Task: estimate the transition-state theory on r²SCAN+rVV10 result for the etch step (*O)3Si(SH) + H2O(g) → (*O)2Si(OH)(SH) + *OH (H2O breaking the Si-O back bond) on α-cristobalite SiO2(101) slab terminated by 4.9 single Si–OH groups per nm² of surface (simulation cell of 1.63 nm²) (remark: this method missed its lab check on barriers).
Answer: log₁₀ of the barrier-crossing rate (s⁻¹ per free site) from the gas phase at 25 °C and 1 Torr -18.6, log₁₀ of the barrier-crossing rate (s⁻¹ per free site) from the gas phase at 250 °C and 1 Torr -10.0, log₁₀ of the barrier-crossing rate (s⁻¹ per free site) from the gas phase at 600 °C and 1 Torr -5.2, log10 of the elementary-step rate constant in s⁻¹ from the adsorbed state at T = 25 °C -17.6, log10 of the elementary-step rate constant in s⁻¹ from the adsorbed state at T = 250 °C -5.2 and log10 of the elementary-step rate constant in s⁻¹ from the adsorbed state at T = 600 °C 1.4

Q: What does transition-state theory on HSE06-D3(BJ)//r²SCAN+rVV10 with a CCSD(T) cluster correction give for the etch step (*Si)(*SiH)SiF2 + HF(g) → (*Si)SiF3 + *SiH2 (HF breaking the Si-Si chain bond; once the site has reacted with 1 HF) on Si(110):H (1 H per top Si) (simulation cell of 1.25 nm²) (remark: r2SCAN+rVV10 missed its lab check on barriers)?
A: The log₁₀ of the barrier-crossing rate (s⁻¹ per free site) from the gas phase at 25 °C and 1 Torr is -19.4, the log₁₀ of the barrier-crossing rate (s⁻¹ per free site) from the gas phase at 250 °C and 1 Torr is -10.0, the log₁₀ of the barrier-crossing rate (s⁻¹ per free site) from the gas phase at 600 °C and 1 Torr is -4.9, the log10 of the elementary-step rate constant in s⁻¹ from the adsorbed state at T = 25 °C is -13.7 and the log10 of the elementary-step rate constant in s⁻¹ from the adsorbed state at T = 250 °C is -3.0.

Q: What does transition-state theory on ωB97M-V//r²SCAN+rVV10 with a CCSD(T) cluster correction give for the reaction GeH4(g) + H* → GeH3* + H2(g) (exchange with a surface group; the molecule's Ge atom gives one of its own H atoms to the leaving group, and takes the surface's) at a surface Si atom on H-terminated Si0.5Ge0.5(001)-(2×1), pseudomorphically strained to Si (−2.0%) (A = 2.36 nm² per surface cell) (remark: not checked against measurements; a lower path may exist; one random arrangement of the alloy)?
A: The log10 r (r in s⁻¹ per free site), from the gas phase at 1 Torr and 400 °C is -9.9, the log10 r (r in s⁻¹ per free site), from the gas phase at 1 Torr and 600 °C is -6.4, the log10 r (r in s⁻¹ per free site), from the gas phase at 1 Torr and 800 °C is -4.2, the log10 r (r in s⁻¹ per free site), from the gas phase at 1 Torr and 1000 °C is -2.6, the log10 k_ads→TS (k in s⁻¹) at 400 °C is -2.6 and the log10 k_ads→TS (k in s⁻¹) at 600 °C is 1.1.

Task: estimate the transition-state theory on ωB97M-V//r²SCAN+rVV10 result for the reaction SiHCl3(g) + H* → SiHCl2* + HCl(g) (exchange with a surface group; the two bonds swap partners) at a surface Ge atom on H-covered Ge(110) (1.36 nm² cell) (remark: not checked against measurements).
Answer: log10 r (r in s⁻¹ per free site), from the gas phase at 1 Torr and 300 °C -17.9, log10 r (r in s⁻¹ per free site), from the gas phase at 1 Torr and 400 °C -14.9, log10 r (r in s⁻¹ per free site), from the gas phase at 1 Torr and 500 °C -12.6, log10 k_ads→TS (k in s⁻¹) at 300 °C -9.2, log10 k_ads→TS (k in s⁻¹) at 400 °C -6.0 and log10 k_ads→TS (k in s⁻¹) at 500 °C -3.5